Computed values

FeLaReSi2 (Imma)
functional: GGA-PBE
maximum local spin moment: 0.330 Bohr magnetons

MoSe3TeV (P3m1)
functional: GGA-PBE
maximum local spin moment: 0.770 Bohr magnetons

SSeV, sheet, with the lattice vectors of TiSSe
functional: GGA-PBEsol
maximum local spin moment: 1.036 Bohr magnetons

CoLi2Mn3O8 (R3m), (0001) in-plane biaxial strain of +1%
functional: HSEsol
maximum local spin moment: 2.969 Bohr magnetons

TmMg (Pm-3m)
functional: r²SCAN
maximum local spin moment: 1.463 Bohr magnetons

cubic cobalt hexafluorozirconate (Fm-3m), (110) in-plane biaxial strain of +2%
functional: HSE03
maximum local spin moment: 2.655 Bohr magnetons

CdMnSe2 (Pm), (100) in-plane biaxial strain of +1%
functional: r²SCAN
maximum local spin moment: 4.394 Bohr magnetons
energy difference ΔE with respect to the unstrained lattice: 1.428 meV per atom
mean in-plane stress (negative in compression): 0.829 GPa

LaFeAl2O6 (R32), on the lattice of LaLuAl2O6
functional: GGA-PBE
maximum local spin moment: 3.926 Bohr magnetons

GdZn2Al (R-3m)
functional: PBE+U
maximum local spin moment: 6.970 Bohr magnetons

Ge2LaMnO7 (Cmme)
functional: PBE+U
maximum local spin moment: 3.860 Bohr magnetons

copper(II) chromate, sheet
functional: WC
remark: doubtful
maximum local spin moment: 0.242 Bohr magnetons

K2FeAs2O7 (P-421m)
functional: r²SCAN
maximum local spin moment: 3.630 Bohr magnetons

CaMn3Ni4O12 (Im-3)
functional: r²SCAN
maximum local spin moment: 3.770 Bohr magnetons

FeLaO6Sb2 (R3), at p = 7.5 GPa
functional: GGA-PBE
maximum local spin moment: 4.079 Bohr magnetons

B6Ni20Sn3 (Fm-3m), -1.5% [111] uniaxial strain
functional: r²SCAN
maximum local spin moment: 0.060 Bohr magnetons
energy difference ΔE with respect to the unstrained lattice: 1.836 meV per atom
uniaxial stress (+ tensile, − compressive): -3.836 GPa

Al8Co3Cu3Ni2 (Pmm2), at p = 20 GPa
functional: DFT-LDA
remark: doubtful: the smearing may have much effect on the result
maximum local spin moment: 0.000 Bohr magnetons